Calculated properties

When the (001) surface of NbRhAs2 (Pnma) (12.7 Å film) is calculated with PBEsol, the density of states within about 0.2 eV of the Fermi energy is 0.727 states/eV per atom.
We ran HSE06 on the (100) face of Fr2TaOCl5 (I4mm, No. 107) (7.1 Å thin film) and found that its ionization energy is 7.6 eV.
We ran r2SCAN+SOC on Br substituting for Se (next to 1 Ga and 3 Zn) in AgZn2GaSe4 (Pm) (1 in 16) (remark: doubtful: it includes the strain energy of another functional's geometry) and found that its substitution energy is 1.0 eV.
When a neutral P interstitial in Mo2P3 (P-6m2) (35-atom cell, P-rich) is calculated with r2SCAN, the formation energy is 4.8 eV.
When Mo substituting for W (site 1 of 2) in W2Ru5Co (Amm2, No. 38) (1 out of 8) is calculated with LDA (remark: doubtful: it includes the strain energy of another functional's geometry), the substitution energy is 0.0 eV.
We ran r2SCAN on I substituting for S in PdBiS (P213) (1 in 8) and found that its substitution energy is 0.8 eV.
We ran PBEsol on the (101) face of NdFe2Si2 (I4/mmm, No. 139) (3.7 Å thin film) and found that its density of states within about 0.2 eV of the Fermi energy is 1.903 states/eV per atom and its maximum local spin moment is 3.013 μ_B.
When the (100) face of Nb2MnSi2 (P4/mbm, No. 127) (9.5 Å thin film) is calculated with PBEsol (remark: not the ground state), the calculated band gap is 0.0 eV.